DFT results

With DFT (r2SCAN), we obtain for antifluorite Rh2As a net magnetic moment of 0.0 μB/atom. Calculations on Ca2IrAl (space group R3m, No. 160) (wavelength: 633, thickness: 10) with r²SCAN, for the best-conducting or the mean polarisation yield an energy of the lowest plasmon for the best-conducting or the mean polarisation of 8.71 eV. With r²SCAN+rVV10, we obtain for In5Sb (space group Cmmm, No. 65) a formation energy of 0.0 eV/atom. Calculations on NaBeSb (space group P63/mmc) with r²SCAN+rVV10 yield a static dielectric constant of 12.